r2SCAN run on cubic KGeP (P-43m) finished: total magnetic moment per atom = 0.00 μB/atom